DFT results

| Crystal | Symmetry | Method | Result |
|---|---|---|---|
| rhombohedral CoAlO3 | R-3, rhombohedral | r2SCAN+U | pressure derivative of the band gap 8.5 meV/GPa; computed ∂Eg/∂(ln V) -2.22 eV; computed hydrostatic deformation potential of the lowest direct gap (dE/d ln V) -2.16 eV; B 263 GPa |
| monoclinic BaP2S6 | C2/c, monoclinic | r2SCAN+rVV10 | pressure derivative of the band gap -14.3 meV/GPa; computed ∂Eg/∂(ln V) 0.37 eV; B 26.0 GPa |
| Sr9As4S15 | R3m | r2SCAN+rVV10 | pressure derivative of the band gap -22.9 meV/GPa; computed ∂Eg/∂(ln V) 0.97 eV; computed hydrostatic deformation potential of the lowest direct gap (dE/d ln V) 0.65 eV; B 42.1 GPa |
| tetragonal ThFeAsN | P4/nmm, tetragonal | r²SCAN | pressure derivative of the band gap -30.3 meV/GPa; computed ∂Eg/∂(ln V) 2.57 eV; computed hydrostatic deformation potential of the lowest direct gap (dE/d ln V) 2.30 eV; d(log moment)/d(log volume) 0.56; B 85.0 GPa |
| orthorhombic SrAu2SnSe4 | I222, orthorhombic | r2SCAN+rVV10 | pressure derivative of the band gap -186 meV/GPa; computed ∂Eg/∂(ln V) 5.46 eV; computed hydrostatic deformation potential of the lowest direct gap (dE/d ln V) 5.44 eV; B 29.4 GPa |
| triclinic C12H10Br3N2Sb | P-1, triclinic | r2SCAN+rVV10 | pressure derivative of the band gap -134 meV/GPa; computed ∂Eg/∂(ln V) 1.65 eV; computed hydrostatic deformation potential of the lowest direct gap (dE/d ln V) 1.20 eV; B 12.3 GPa |
| monoclinic Gd4B4O11F2 | C2/c, monoclinic | r²SCAN | pressure derivative of the band gap 34.2 meV/GPa; computed ∂Eg/∂(ln V) -5.25 eV; computed hydrostatic deformation potential of the lowest direct gap (dE/d ln V) -5.26 eV; d(log moment)/d(log volume) 0.01; B 153 GPa |
| rhombohedral CrSiS3 | R-3, rhombohedral | r2SCAN+rVV10 | pressure derivative of the band gap 7.4 meV/GPa; computed ∂Eg/∂(ln V) -0.24 eV; computed hydrostatic deformation potential of the lowest direct gap (dE/d ln V) -0.11 eV; d(log moment)/d(log volume) 0.16; B 32.0 GPa |